| formula | system | method | remark | G(TS1) − G(separated reactants) for Si–O bond formation with H transfer at 25 °C [kJ mol⁻¹] |
|---|---|---|---|---|
| the aqueous cleavage of the Si-Ge bond of SiF3-Ge(SiH3)3 (a cluster model of SiGe) by OH⁻ | 3 further explicit waters, etchant at 1 mol/L, associative path | r²SCAN-D4/SMD//B3LYP-D4 | this method missed its lab check; no saddle was found, so a constrained structure stands in for it | 33.2 |